Computed values

With DD-RSH-CAM, we obtain for the K_{Si} defect in hafnium silicate (HfSiO4) (I41/amd, #141) a nearest-neighbor K-O distance (charge state 0) of 2.28 Å, a displacement of K from the lattice site in charge state 0 of 1.46 Å, a nearest-neighbor K-O distance (charge state -1) of 2.27 Å, a displacement of K from the lattice site in charge state -1 of 0.91 Å, a nearest-neighbor K-O distance (charge state -3) of 2.18 Å and a displacement of K from the lattice site in charge state -3 of 0.89 Å.